bare Ru(0001) slab, C atom (in C14H17Ru; bonded to 3 H and C) of the adsorbed product of the step Ru(EtCp)2 → C14H17Ru* + H* (Ru(EtCp)2 dissociates at a C-H bond of an ethyl's CH3), adsorbate coverage of 0.99 per nm² by RPBE ΔSCF on r2SCAN+rVV10 geometries (remark: its lab check passed, but had no case like this; the product may have lower forms; the hole is probably overscreened in this small cell; a charge-transfer final state, so the main line may lie higher) → EB(C 1s) (EF = 0, calibrated to one experimental line) 285.91 eV
SiO₂(101) (α-cristobalite, single SiOH: 4.9 nm⁻²), C atom (in C7H15N2, which has no bond to the surface; bonded to H and 2 C) of reacted N,N'-dimethyl-2,4-pentanediimine (enamine) (turned into C7H15N2 (with H from the slab, with no bond to the surface)), adsorbate coverage of 0.61 per nm² by PBEsol ΔSCF on r2SCAN+rVV10 geometries (remark: its lab check passed, but had no case like this; other products may be lower) → C 1s XPS binding energy referred to the vacuum level of the surface before adsorption and calibrated to a single measured peak 290.14 eV